DFT results

crystal & symmetry & functional & result \\
\hline
ScPd4Cu & Cmmm & r2SCAN & interband ε2 (3 eV) 16; interband ε2 (5 eV) 7.0 \\
Cu6Ga6Sn & Immm & r2SCAN & interband ε2 (0.5 eV) 107; interband ε2 (0.75 eV) 73; interband ε2 (1 eV) 65; interband ε2 (1.25 eV) 68; interband ε2 (1.5 eV) 44; interband ε2 (2 eV) 30 \\
Ba2Ag5Ge3 & P-4m2 & r2SCAN & interband ε2 (0.5 eV) 39; interband ε2 (0.75 eV) 42; interband ε2 (1 eV) 33; interband ε2 (1.25 eV) 25; interband ε2 (1.5 eV) 21; interband ε2 (2 eV) 22 \\
Au5Zn4Ga & P4/mmm & r2SCAN & interband ε2 (0.5 eV) 95; interband ε2 (0.75 eV) 39; interband ε2 (1 eV) 21; interband ε2 (1.25 eV) 18; interband ε2 (1.5 eV) 19; interband ε2 (2 eV) 18 \\
Y2Rh6BC & Fm-3m & r2SCAN & interband ε2 (0.5 eV) 7.8; interband ε2 (0.75 eV) 4.1; interband ε2 (1 eV) 7.5; interband ε2 (1.25 eV) 20; interband ε2 (1.5 eV) 35; interband ε2 (2 eV) 24 \\
MgHf3Pd4 & P4/mmm & r2SCAN & interband ε2 (0.5 eV) 87; interband ε2 (0.75 eV) 33; interband ε2 (1 eV) 20; interband ε2 (1.25 eV) 11; interband ε2 (1.5 eV) 9.3; interband ε2 (2 eV) 6.3 \\
Ag3Ga2 & Pnma & r2SCAN & interband ε2 (3 eV) 6.3; interband ε2 (5 eV) 3.6 \\
LaScAu2Ga2 & P-3m1 & r2SCAN & interband ε2 (0.5 eV) 15; interband ε2 (0.75 eV) 26; interband ε2 (1 eV) 26; interband ε2 (1.25 eV) 30; interband ε2 (1.5 eV) 24; interband ε2 (2 eV) 16 \\
Mg2Rh6N & Fm-3m & r2SCAN & interband ε2 (3 eV) 11; interband ε2 (5 eV) 7.4 \\
Sr3Pt2Ga4 & C2/m & r2SCAN & interband ε2 (0.5 eV) 43; interband ε2 (0.75 eV) 34; interband ε2 (1 eV) 27; interband ε2 (1.25 eV) 25; interband ε2 (1.5 eV) 21; interband ε2 (2 eV) 15 \\
NdIrSi3 & I4mm & r2SCAN & interband ε2 (0.5 eV) 29; interband ε2 (0.75 eV) 29; interband ε2 (1 eV) 32; interband ε2 (1.25 eV) 22; interband ε2 (1.5 eV) 27; interband ε2 (2 eV) 24 \\
La4RuIn12 & Im-3m & r2SCAN & interband ε2 (3 eV) 11; interband ε2 (5 eV) 8.5 \\